## cubic MgPdTe [P4̄3m]
r2SCAN+rVV10 results
volumetric mass density: 6.94 g/cm³
signed distance to the hull of all other phases (positive above): 67 meV per atom
cohesive energy (E_coh): 3.62 eV atom⁻¹
density of states at the Fermi energy: 0.04 per eV per atom